Computed values

- HfAl2O5 (amorphous), reaction Al-O + H2 → Al-H + H-O of one molecule with one Al-O bond, at one 1.82 Å bond picked as typical, with the attacked Al bonded to 5 O, and the leaving O to 3 Al at angles of 98° and 132° to the bond: rev-vdW-DF2 on r²SCAN+rVV10 geometries (remark: the same calculation in r2SCAN+rVV10 missed its lab check on reaction energies; a learned potential made the glass; other bonds change too; the search is unsure in glasses with a metal; the attacked bond doesn't fully break) ΔE_rxn (vs. free molecule + empty glass, negative = favourable) 1.60 eV
- orthorhombic Ni2Si (space group Pnma), platinum substituting for nickel, the lowest of the inequivalent sites: optB86b-vdW on r²SCAN geometries (remark: not checked against measurements) dissolution energy of Pt with elemental bulk Pt and Ni as reference states 0.13 eV